Computed values

crystal, symmetry, system, method, remark, result
gallium nitride, -, "Pt(i), charge +4, atom: N with 3 Ga at 1.95 to 2.00 Å and 1 Pt at 2.08 Å, 2.1 Å from the defect", HSE06 ΔSCF on r²SCAN geometries, such values missed their lab check, core-level N 1s binding-energy shift (relative to the perfect crystal) 1.84 eV
amorphous indium zinc oxide with an atomic In:Zn ratio of 1:3, -, "O atom (bonded to 1 In and 3 Zn; 3.58 Å from the defect) at an O vacancy holding two H (charge 0; as two H on metals; the missing O was bonded to 3 In and 1 Zn; nearest metals In at 1.7 Å, Zn at 2.3 Å, In at 2.4 Å, In at 2.7 Å and In at 3.6 Å)", LAK on r²SCAN geometries, such values missed their lab check; a learned potential made the glass, quadrupole coupling C_Q of ¹⁷O 3.84 MHz
α-cristobalite SiO2(101) at a hydroxyl coverage of 4.9 nm⁻² (one OH per silanol Si), -, "reaction O-Zr(NEtMe)2(OH)* + H2O → O-Zr(NEtMe)(OH)2* + HNEtMe (co-reactant's ligand exchange; following O-H* + Zr(NEtMe)4 → O-Zr(NEtMe)3* + HNEtMe and then O-Zr(NEtMe)3* + H2O → O-Zr(NEtMe)2(OH)* + HNEtMe; the grafted Zr is bonded to one O and one OH of the surface), A_cell = 1.63 nm²", rev-vdW-DF2//r²SCAN+rVV10, not checked against measurements, "adsorption energy before reaction (negative if bound) -0.81 eV; reaction energy (from the separated reactants to the separated products) -0.60 eV; reaction energy (from the separated reactants to the adsorbed products, before desorption) -1.46 eV; desorption energy of the gaseous product 0.86 eV"
diplatinum silicide, "I4/mmm, No. 139", "free-standing 1.29 nm thick (001) film, 9 atomic layers, symmetric Si termination", r²SCAN, -, density of states at the Fermi level 0.268 states/(eV atom)
bare Mo(110), -, "C atom (bonded to 2 H, N and C) of intact adsorbed (3-aminopropyl)triethoxysilane, coverage 0.65 per nm²", r²SCAN on r²SCAN+rVV10 geometries, -, "Bader charge of C (ground state) 0.40 e; Bader charge of C (with the core hole, counting its charge) -0.75 e; adsorbate's gain of Bader electrons with the core hole (which overstates the charge transfer) 0.53"
"SiH2N(C(CH3)(NCH3))(CH3)* → Me-amd* + SiH2* over NiSi(010), Ni/Si termination, axes b < a < c", -, "Me-amd: N,N'-dimethylacetamidinate", rev-vdW-DF2, not checked against measurements, reaction energy (each species adsorbed separately) -0.69 eV
aluminum nitride, -, "Li(Al)–V(N) center, charge 0, spin 1/2, about Cs symmetry, nucleus: Al with 3 N at 1.84 to 1.85 Å, with the most spin, mean of 2 alike", PBEsol on HSE06 geometries, the isotropic part lacks core polarization, isotropic ²⁷Al hyperfine coupling a 99.3 MHz; axial ²⁷Al hyperfine coupling b (A∥ = a + 2b) 15.0 MHz
"fluorinated wurtzite ZnO(10-10), with 11.9 F per nm²", -, "C atom (bonded to 3 H and C) of intact adsorbed EtOH, coverage 0.75 per nm²", r²SCAN ΔSCF on r²SCAN+rVV10 geometries, "not checked against measurements; the surface is metastable, as it has a lower form", core-level C 1s binding-energy shift (relative to C bonded to 3 H and C in gaseous EtOH) 0.09 eV; initial-state part of the C 1s shift (relative to C bonded to 3 H and C in gaseous EtOH) 1.15 eV; final-state (screening) part of the C 1s shift (relative to C bonded to 3 H and C in gaseous EtOH) -1.06 eV